{"compound": "aqueous [Mn(C2H3N3)(H2O)5]²⁺ ion", "system": "octahedral, sextet, ligand bound by 1 ring N, protonated at ring N; ligand, in any protonation state: 1,2,4-triazole", "method": "B3LYP-D4/C-PCM with no outer waters", "Mn-N(ring) coordination bond length [Å]": 2.209, "shortest manganese–water bond length [Å]": 2.211, "d_max(Mn–OH2) [Å]": 2.246}